Computed values

compound  system  functional  remark  result
polar o-phase (Pca21) HfO₂ (001) film with 6 layers of metal ions and vacuum on both sides  c-axis polarization, 1×2 cell (52 Å²) containing 1 O vacancy and 2 Al in place of Hf, the dopants in the outermost cation plane on the P− side, with 2 OH⁻ adsorbed on P+ and 2 H⁺ on P−  r²SCAN+rVV10  not checked against measurements  dopant solution energy with corundum Al2O3 and monoclinic HfO₂ as reservoirs 0.009 eV per Al
a free-standing (101) film of 6 cation layers cut from tetragonal (P42/nmc) ZrO2  indexed on a 3.6 × 3.6 × 5.2 Å cell, bare, doped with 2 Al for Zr and 1 O vacancy per 45 Å² cell, dopants in the second cation layer  LDA on r²SCAN+rVV10 geometries  not checked against measurements  dopant solution energy with corundum Al2O3 and monoclinic ZrO₂ as reservoirs 0.811 eV per Al; E_vac offset change vs. undoped film (dopant-side face − far face) -0.72 eV